Formula & System & Theory & Remark & Desorption energy of the gaseous product [eV] \\
\hline
α-cristobalite SiO2(101) with 4.9 single silanols per nm² & etch step (*O)3SiF + HF(g) + H2O(g) → (*O)2SiF2 + *OH + H2O(g) (HF breaking the Si-O back bond, with H2O as the proton's relay; biaxially strained by -2%), 1.57 nm² cell & r2SCAN+rVV10 & not checked against measurements; a better way to the gas may need less & 0.72 \\